First-principles data

compound; space group; theory; result
NaZr₂Se₃; P-6m2; DFT-PBEsol; E_form -1.37 eV/atom
Si₁₂O₂₃; P1; DFT (r2SCAN); volume 12.7 Å³ per atom